Computed values

Crystal	Space group	Method	Result
Nb2Ru3Pd3	Pmmm	r2SCAN	volume per atom 15 Å^3/atom
Eu3Mg5Ge5	Pnma	r2SCAN	Ge 4p PDOS per atom integrated over occupied states 3.6; occupied Ge 4p band centre relative to EF -2.72 eV
YAg2SnCl8	P2/m	r2SCAN+rVV10	distance between the nearest tin and chlorine atoms 2.57 Å; distance between the nearest yttrium and chlorine atoms 2.60 Å; distance between the nearest silver and chlorine atoms 2.64 Å
NbAuAl	I4mm	r2SCAN	partial DOS of Nb 4d states at EF per eV and Nb atom 1.21; partial DOS of Au 5d states at EF per eV and Au atom 0.14; partial DOS of Al 3p states at EF per eV and Al atom 0.23
Ta3V	Cmcm	r2SCAN	Ta 5d PDOS per atom integrated over occupied states 4.1; occupied Ta 5d band centre relative to EF -1.83 eV; V 3d PDOS per atom integrated over occupied states 3.8; occupied V 3d band centre relative to EF -1.54 eV
Mn6Si2B	P-62m	r2SCAN	color coordinate L* 77; a* 1; CIE b* 6; chroma (C*ab) 6
AlMoBr7	Pc	r2SCAN+U+rVV10	formation energy from the elements -0.8 eV atom⁻¹
Ti4AlCO2	P63/mmc	r2SCAN	O 2p PDOS per atom integrated over occupied states 5.0; occupied O 2p band centre relative to EF -7.03 eV